DFT results

hexagonal BN, N on the B site neighboring a B vacancy, at the measured lattice, charge 0, spin 1/2, about Cs symmetry, nucleus: N with 2 B at 1.38 to 1.40 Å, 2.47 Å from the atom with the most spin by PBEsol on HSE06 geometries => isotropic ¹⁴N hyperfine coupling a 91.8 MHz, axial ¹⁴N hyperfine coupling b (A∥ = a + 2b) 18.6 MHz, quadrupole coupling eQVzz/h of ¹⁴N 0.94 MHz, net spin on the atom (in its Voronoi cell) 0.392 electrons
a-HfO2 with OH coverage of 6.7 nm⁻², surface Hf atom (bonded to 5 O; 3.1 Å below the adsorbate-free surface's top heavy atom) beside reacted SiH2 (turned into H3OSi (with OH from the slab, on O)), at a coverage of 0.84/nm² by r2SCAN ΔSCF on r2SCAN+rVV10 geometries (remark: its lab check passed, but had no case like this; one small patch, and a learned potential made the glass; other products may be lower; less sure for a transition metal in a compound) => initial-state part of the Hf 4f7/2 shift (relative to the substrate's own line) 0.09 eV
an O vacancy with added F near the interface of amorphous La2O3 on amorphous HfO2, 0.5 Å into the amorphous HfO2 from interface 1 by r2SCAN (remark: one site in one model; not checked against measurements) => binding energy (positive if bound) relative to interstitial F 5.8 Å into the amorphous HfO2 (Fermi level at the CBM of amorphous La2O3) 0.15 eV
bare θ-TaN(0001), ending in Ta, C atom (in C4H12NSi; bonded to 3 H and N; C-N 1.47 Å) of reacted SiMe2(NMe2)2 (split into C4H12NSi (on Ta) and C2H6N (on Ta)), coverage 1.12 per nm² by r2SCAN on r2SCAN+rVV10 geometries (remark: the surface is metastable, as it has a lower form; other products may be lower) => Bader charge of C (ground state) 0.27 e, Bader charge of C (with the core hole, counting its charge) -0.81 e, adsorbate's gain of Bader electrons with the core hole (which overstates the charge transfer) 0.61